Simulation summary

Calculations on Pt2PdNiSi4 in No. 6 with DFT (PBE) yield a volume of 15 Å³ per atom. Calculations on MnCoNi2 in No. 47 with PET-OMat-S (machine-learned potential) yield a volume of 11 Å³ per atom. With PET-MAD-S 1.6 (machine-learned potential), we obtain for CsSnI2Br perovskite in No. 123 (+1.5% strain applied along the [100] axis) an energy relative to the unstrained cell of 1.158 meV/atom and a uniaxial stress, positive in tension of 0.530 GPa. In the lab, unstrained SiC (α, P63mc) shows a hole mass of 1 m_e (weighted average). With r2SCAN+D3(BJ), we obtain for 8H-silicon carbide in No. 186 (-3% strain applied along the [0001] axis) a hole mass (harmonic mean over directions) of 0.512 m_e, an energy relative to the unstrained cell of 17.21 meV/atom and a uniaxial stress, positive in tension of -18.18 GPa. Calculations on cuprite-type gold(I) oxide with r2SCAN meta-GGA yield a Poisson's ratio (Hill average) of 0.478, a longitudinal speed of sound in a polycrystal of 3.067 km/s, a transverse speed of sound in a polycrystal of 0.622 km/s and an elastic Debye temperature of 81.30 K. With EAM (force field), we obtain for TiTaCo6 in No. 123 (+3.6% strain applied along the [100] axis) a volume of 13 Å³ per atom. Calculations on Sc2Ge3Te6 in No. 160 ((0001) biaxial strain, ε = -1%) with rev-vdW-DF2 yield a calculated band gap of 0.0 eV. With DFT (PBEsol), we obtain for hafnia (HfO2) in No. 137 a lowest optical phonon at the zone centre (negative if imaginary) of 101.2 cm⁻¹. With DFT (PBE), we obtain for SnSi3C2Ge2 in No. 8 a shortest distance from Si to its first shell of neighbours of 1.883 Å and a longest distance from Si to its first shell of neighbours of 2.080 Å. With DFT-LDA, we obtain for MgSn3S4 in No. 25 (under 4.5 GPa pressure) (remark: doubtful) a density of states within about 0.2 eV of the Fermi level of 0.019 states/eV per atom. With PBE+D3(BJ), we obtain for PtSe2 in Pa-3 a bulk modulus of 124 GPa. Calculations on Hf2NbN3 in No. 164 with AM05 yield a density of states within about 0.2 eV of the Fermi level of 0.330 states/eV per atom. With PET-MAD-S 1.6 (machine-learned potential), we obtain for ZrGeSi4N8 in No. 6 a volume of 12 Å³ per atom. With DFT-LDA, we obtain for Ge2CTe6 in No. 21 (remark: doubtful) a density of states within about 0.2 eV of the Fermi level of 0.268 states/eV per atom. With DFT-LDA, we obtain for hafnium ditelluride (HfTe2) in No. 164 a density of states within about 0.2 eV of the Fermi level of 0.312 states/eV per atom and a mean Fermi velocity of 5.599 10⁵ m/s. Calculations on La4P2S3 in P-6m2 with DFT (PBE) yield a volume of 29 Å³ per atom.